Simulation summary

| Formula | Space group | Case | Theory | Remark | Result | lab value |
|---|---|---|---|---|---|---|
| orthorhombic CaFe2Al3 | Cmcm, no. 63 | - | SOGGA | - | density of states within about 0.4 eV of the Fermi energy 0.706 states/eV per atom; spin polarization near the Fermi level -24.66 %; maximum spin magnetic moment on a single atom 1.553 μ_B | - |
| orthorhombic Y2Sc2Sb3Te | Cmmm, no. 65 | - | PBEsol | - | density of states within about 0.4 eV of the Fermi energy 0.344 states/eV per atom; energy of mixing ΔE_mix (reference states: Sc4Sb3Te and Y4Sb3Te, both in space group Cmmm) 33.68 meV per atom | - |
| AgCu5Zn4 | P4/mmm | (101) surface, 11.4 Å film | r2SCAN | - | work function 4.22 eV | - |
| orthorhombic ordered PbS0.875Se0.125 | Cmmm, no. 65 | neutral lead-on-sulfur antisite defect (Pb_S) (site 1 of 3), 32-atom cell, from the pure elements | PBEsol | - | formation energy E_f 3.05 eV | - |
| Mg4Ag3Ge | R-3m | (11-20) surface, 4.7 Å film | PBEsol | - | surface formation energy 0.84 J/m2 | - |
| (110)-oriented tetragonal ZrTi2C3 surface | I4/mmm, no. 139 | 4.4 Å film | BEEF-vdW | - | work function 3.59 eV | - |
| (001)-oriented orthorhombic ScCuGa2 surface | Cmcm, no. 63 | 9.5 Å film | r2SCAN+SOC | - | density of states within about 0.2 eV of the Fermi energy 0.452 states/eV per atom | - |
| Sr2CoVO6 | Fm-3m | - | SG4 | - | compression modulus 191 GPa | - |
| In4NP2As | P1 | Pb substituting for In (site 3 of 4), 1 in 16 | HSE06 | doubtful: the moment doesn't fit the electron count, so bands are partly filled on this k-mesh | calculated widest gap in the density of states around EF 0.731 eV; calculated HOMO-LUMO energy gap ΔEHL 0.000 eV; total spin moment ms of the cell 0.752 μ_B; maximum spin magnetic moment on a single atom 0.188 μ_B | - |
| rhombohedral KNa2LaI6 | R3, no. 146 | - | optPBE-vdW | - | volume 43.8 Å^3/atom | - |
| RaSr3S4 | Cmmm | neutral Sr interstitial, 32-atom cell, from the pure elements | PBEsol | - | formation energy E_f 3.49 eV | - |
| cubic Mg2Si | Fm-3m, no. 225 | - | HSE03 | - | calculated widest gap in the density of states around EF 0.433 eV; calculated HOMO-LUMO energy gap ΔEHL 0.433 eV | band gap 0.78 eV (anti-fluorite) |